First-principles data

Rb$_{2}$Sn(IO$_{3}$)$_{6}$ (#148), T = 300 K; r2SCAN; lattice thermal conductivity (a): 1.2 W/(m K); lattice thermal conductivity (b): 1.2 W/(m K); lattice thermal conductivity (c): 1.3 W/(m K)
CaSnB$_{2}$S$_{6}$ (#148), T = 600 K; r2SCAN; lattice thermal conductivity: 1.3 W/(m K); isotopically pure lattice thermal conductivity: 1.3 W/(m K); lattice thermal conductivity in 100 nm grains: 1.1 W/(m K); lattice thermal diffusivity: 0.70 mm²/s; isochoric heat capacity: 1.83 MJ/(m³ K); heat capacity weighted anharmonic linewidth percent of frequency: 5.9
Ca$_{2}$MnRhO$_{6}$ (#11), T = 300 K; r²SCAN+U; lattice thermal conductivity (a): 6.5 W/(m K); lattice thermal conductivity (b): 7.5 W/(m K); lattice thermal conductivity (c): 7.0 W/(m K)
Ba$_{2}$La$_{2}$Se$_{5}$ (#64), T = 600 K; r²SCAN+rVV10; lattice thermal conductivity: 0.75 W/(m K); isotopically pure lattice thermal conductivity: 0.75 W/(m K); lattice thermal conductivity in 100 nm grains: 0.67 W/(m K); lattice thermal diffusivity: 0.55 mm²/s; isochoric heat capacity: 1.36 MJ/(m³ K); heat capacity weighted anharmonic linewidth percent of frequency: 4.4
AlSiS3 (P-31m), at 300 K; r²SCAN+rVV10; lattice thermal conductivity: 13 W/(m K); isotopically pure lattice thermal conductivity: 13 W/(m K); lattice thermal conductivity in 100 nm grains: 7.9 W/(m K); lattice thermal diffusivity: 7.3 mm²/s; isochoric heat capacity: 1.77 MJ/(m³ K); heat capacity weighted anharmonic linewidth percent of frequency: 1.2
Ba$_{2}$SrY$_{2}$Cu$_{2}$PtO$_{10}$ (#12), T = 300 K; r2SCAN; lattice thermal conductivity: 3.8 W/(m K); isotopically pure lattice thermal conductivity: 3.8 W/(m K); lattice thermal conductivity in 100 nm grains: 2.8 W/(m K); lattice thermal diffusivity: 1.6 mm²/s; isochoric heat capacity: 2.44 MJ/(m³ K); heat capacity weighted anharmonic linewidth percent of frequency: 2.0
La2CrO2Se2 (P-1), at 300 K; r2SCAN; lattice thermal conductivity (a): 3.6 W/(m K); lattice thermal conductivity (b): 4.2 W/(m K); lattice thermal conductivity (c): 2.7 W/(m K)
LiBaSb (#194), T = 300 K; r²SCAN+rVV10; lattice thermal conductivity: 3.7 W/(m K); isotopically pure lattice thermal conductivity: 3.9 W/(m K); lattice thermal conductivity in 100 nm grains: 2.8 W/(m K); lattice thermal diffusivity: 3.0 mm²/s; isochoric heat capacity: 1.23 MJ/(m³ K); heat capacity weighted anharmonic linewidth percent of frequency: 0.77
SrMg2N2 (P-3m1), at 600 K; r2SCAN; lattice thermal conductivity (a): 5.7 W/(m K); lattice thermal conductivity (b): 5.7 W/(m K); lattice thermal conductivity (c): 3.7 W/(m K)
In$_{5}$As$_{3}$Se$_{3}$ (#25), T = 300 K; r²SCAN+rVV10; lattice thermal conductivity: 3.0 W/(m K); isotopically pure lattice thermal conductivity: 3.0 W/(m K); lattice thermal conductivity in 100 nm grains: 2.1 W/(m K); lattice thermal diffusivity: 2.2 mm²/s; isochoric heat capacity: 1.36 MJ/(m³ K); heat capacity weighted anharmonic linewidth percent of frequency: 1.4
Hf3GeO8 (P-43m), at 300 K; r2SCAN; lattice thermal conductivity: 6.8 W/(m K); isotopically pure lattice thermal conductivity: 6.8 W/(m K); lattice thermal conductivity in 100 nm grains: 4.5 W/(m K); lattice thermal diffusivity: 2.4 mm²/s; isochoric heat capacity: 2.86 MJ/(m³ K); heat capacity weighted anharmonic linewidth percent of frequency: 2.2
AgFe$_{2}$GaTe$_{4}$ (#121), T = 300 K; r²SCAN+rVV10; lattice thermal conductivity (a): 3.9 W/(m K); lattice thermal conductivity (b): 3.9 W/(m K); lattice thermal conductivity (c): 3.5 W/(m K)